{"compound": "Ta-Al compound TaAl₃", "space_group": "I4/mmm, No. 139", "system": "D0_22, (001)[010] shear superposed on 8 GPa hydrostatic pressure, other stresses relaxed, stress and strain counted from the hydrostatically loaded cell", "method": "r2SCAN", "ΔH_strain at 21% shear strain [meV/atom]": 238.5}